* Li3AuS2 [Ibam]: r²SCAN+rVV10 magnetic moment 0.00 μB per atom
* As1 I1 Mg2 [R-3m, rhombohedral]: r²SCAN+rVV10 formation energy -0.93 eV per atom
* SrY2Te4 [P2/m]: r2SCAN meta-GGA electronic permittivity by r2SCAN 6.76
* O13 Rb2 Ti6 [C2/m, monoclinic]: HSE06 hybrid DFT calculated least direct gap 4.68 eV, density 3.39 g/cm³, energy above competing phases 15 meV/atom
* LiAlSiSe4 [I222]: r²SCAN+rVV10 formation energy -0.90 eV per atom
* SbAsF6 [Fdd2]: r²SCAN, for one domain at 0 K size of the longitudinal piezoelectric coefficient d along c 17.1 pC/N
* S2 Se1 Zr1 [P2_1/m, monoclinic]: HSE06+D3 calculated band gap 1.55 eV
* Sm2MoSiO8 [I-4]: r2SCAN meta-GGA formation energy -3.15 eV per atom
* Ho1 K1 O6 Ti2 [Cmmm, orthorhombic]: r²SCAN, of the electrons alone, at long wavelengths refractive index 2.380, birefringence 0.042
* Mg3 Pd3 Sb2 Sn1 [I-4m2, tetragonal]: r2SCAN meta-GGA width of the clear window above the lowest plasmon 0.00 eV, width of the hyperbolic range of photon energy 0.00 eV, chroma C* 49, lightness L* 74, redness a* 29, yellowness b* 40
* Br1 Mg4 S2 Sb1 [I-42m, tetragonal]: r²SCAN+rVV10 formation energy -1.16 eV per atom
* RaSnS2 [C2/m]: r²SCAN+rVV10 volume 31.1 Å³ per atom